Calculated properties

ZrMn6Al6 (Imm2) | r2SCAN | volume: 14.9 Å³/atom
strontium yttrium bismuth phosphide Sr$_2$Y$_2$Bi$_2$P (I4/mmm) | r2SCAN+rVV10 | reflectance (450 nm): 42 % | reflectance (550 nm): 35 % | reflectance (633 nm): 34 % | reflectance (650 nm): 34 %
LaSbTe (Pnma) | r2SCAN+rVV10 | states at the Fermi level per eV per atom of its element (La 5d): 0.012 | states at the Fermi level per eV per atom of its element (La 4f): 0.008 | states at the Fermi level per eV per atom of its element (Sb 5s): 0.003 | states at the Fermi level per eV per atom of its element (Sb 5p): 0.052 | states at the Fermi level per eV per atom of its element (Te 5s): 0.001 | states at the Fermi level per eV per atom of its element (Te 5p): 0.082
SrZnFe(PO$_4$)$_2$ (P$\bar{1}$) | r2SCAN+U | volume: 12.0 Å³/atom